Compound, Case, Functional, Remark, Result
A-La2O3, "hydrogen-aluminum pair (H(i)–Al(La)), charge +1, C1 but nearly Cs symmetry, local vibrational mode: the 6th highest of 7", r²SCAN, -, "share of the mode's kinetic energy (on the defect's Al) 0.25; share of the mode's kinetic energy (on an O 1.79 Å from the defect's Al, the higher in share of 2 such) 0.20; share of the mode's kinetic energy (on an O 1.79 Å from the defect's Al, the lower in share of 2 such) 0.20; share of the mode's kinetic energy (on an O 1.80 Å from the defect's Al, the higher in share of 2 such) 0.10; share of the mode's kinetic energy (on the defect's H) 0.09; share of the mode's kinetic energy (on an O 1.80 Å from the defect's Al, the lower in share of 2 such) 0.07"
α-GaN, "beryllium-boron pair (Be(i)–B(Ga)), charge 0, C1 but nearly Cs symmetry, local vibrational mode: the 6th highest of 13, mostly of atoms other than the defect's B and Be", r²SCAN, may lie within the host's longitudinal optical band, "share of the mode's kinetic energy (on an N 1.43 Å from the defect's B) 0.42; share of the mode's kinetic energy (on an N 1.52 Å from the defect's B, the higher in share of 2 such) 0.21; share of the mode's kinetic energy (on an N 1.52 Å from the defect's B, the lower in share of 2 such) 0.21; share of the mode's kinetic energy (on the defect's B) 0.04"